Computed values

* clean (0001) surface of ruthenium, N atom (in C2H5N; bonded to 2 C, and to 2 Ru of the surface) of the adsorbed product of the step NMe2* → MeN=CH2* + H* (earlier: NMe2 is adsorbed alone), adsorbed at an areal density of 0.99/nm²: RPBE ΔSCF on r2SCAN+rVV10 geometries (remark: not checked against measurements; the product may have lower forms) core-level N 1s binding-energy shift (relative to N bonded to H and 2 C in gaseous HNMe2, after adding the adsorbate-free surface's work function) -1.79 eV
* bare Mo(110) versus 4H-SiC(0001), with one OH on each top Si atom, initial uptake of MoO2Cl2 with no inhibitor, precursor pressure of 10 Pa: transition-state theory on r2SCAN+rVV10 (no better than guessing on published processes) (remark: this method missed its lab check on sticking probabilities; first steps on ideal surfaces, not a film's selectivity; this approach missed its lab check on selectivity; uptake on Mo(110) may be too high; uptake on hydroxylated SiC is rough) orders of magnitude in uptake-rate ratio, Mo(110) over hydroxylated SiC, at 250 °C 8.4, orders of magnitude in uptake-rate ratio, Mo(110) over hydroxylated SiC, at 400 °C 7.8, orders of magnitude in uptake-rate ratio, Mo(110) over hydroxylated SiC, at 550 °C 7.5
* a-Si3N4 with 4.3 NH2/nm² and 4.3 NH/nm², reaction Mo(CO)6 → Mo(CO)5* + CO at a full inhibitor layer of benzotriazole (bound by benzotriazole + NH2* → C6H4N3* + NH3; 3.4 per nm²), 1.16 nm² of surface per supercell: optB88-vdW//r2SCAN+rVV10 (remark: not checked against measurements; a higher saddle may lie on the way; from a constrained structure, not a true saddle; its edge-sharing tetrahedra may be unusually reactive; one patch of a glass that a learned potential made; the constraint may raise the top; the slab has a lower form) transition-state energy referenced to the reactants at infinite separation 2.61 eV, reaction barrier from the adsorbed state 3.42 eV, transition-state energy difference between the inhibited and uninhibited surfaces (inhibited − uninhibited, each at its best site) 2.18 eV
* gaseous Si(NCO)3, name: tris(isocyanato)silicon: ωB97M-V//ωB97X-D3(BJ) cation relaxation energy (E_relaxed − E_neutral geometry) -1.51 eV, E(anion, optimized) − E(anion, neutral geometry) -0.99 eV
* an N vacancy in a stack of amorphous Al2O3 between TaN(001) electrodes with 4.8 more O per nm², 4.4 Å inside the electrode from interface 1, at a site bonded to 6 Ta, 8.0×10¹³ per cm²: PBEsol (remark: one site in one model; only its sign was checked against measurements) Δφbn (positive if EWF rises) 0.12 eV
* antipolar orthorhombic (Pbca) Hf0.75Zr0.25O2 with uncompensated vacancies on 4.69% of the O sites, stress-free, one quasi-random Hf24Zr8O61 cell: PBEsol (remark: not checked against measurements) energy difference from the polar Pca2_1 phase, E − E(Pca2_1) -15.8 meV per formula unit
* SiCl2F2 adsorbed on the Si-terminated NbSi2(10-12) surface: optB88-vdW//rev-vdW-DF2 (remark: the same calculation in rev-vdW-DF2 missed its lab check) Ead (negative = bound) -0.42 eV, energy of formation from HF(g), SiH4(g), HCl(g) and H2(g) -4.71 eV
* an N vacancy near the interface of SiO2 on Si3N4, 3.1 Å into the amorphous Si3N4 from interface 1, at a site bonded to 3 Si: HSE06 (remark: one site in one model; not converged with the cell's size; this method missed its lab check; includes rebonding) configuration-coordinate difference ΔQ between the -1 and -3 charge states 13.2 amu^½ Å